Calculated properties

formula	case	functional	remark	core-level Hf 4f7/2 binding energy (from the vacuum level of the adsorbate-free surface, calibrated to one measured line) [eV]
hydroxylated monoclinic HfO2(001), with 7.6 bridging OH per nm²	surface Hf atom (bonded to 5 O, and to F of the adsorbate; 1.3 Å below the adsorbate-free surface's top heavy atom) beside reacted NF3 (split into NO (with O from the slab, on O) and 3 × F (on Hf)), coverage 0.95 per nm²	r2SCAN ΔSCF on r2SCAN+rVV10 geometries	its lab check passed, but had no case like this; its calibration, in a metal, may not carry over; other products may be lower; less sure for a transition metal in a compound	21.41